Calculated properties

1. reaction Rh(MeCp)(chd)* + H* → Rh(chd)* + MeCpH* on Rh(211), MeCpH: 1-methylcyclopentadiene, chd: 1,3-cyclohexadiene: optB88-vdW//rev-vdW-DF2 (remark: this method puts whole depositions too far uphill; an adsorbate's ring lies on the surface, and has nearly left its metal) surface reaction energy ΔE, each adsorbate in its own cell -1.83 eV